DFT results

formula, case, theory, remark, passivation reaction energy (negative if exothermic) exchanging atoms with black P and Si (Fermi level at mid-gap of Si) [eV]
Si dangling bond (backed by two Si and one O) with P in place of the Si near the interface of HfO2/SiO2 on Si(001), "0.5 Å into the Si from interface 4, the lower (001) face of Si against SiO2", HISS, one site in one model; not checked against measurements, -0.40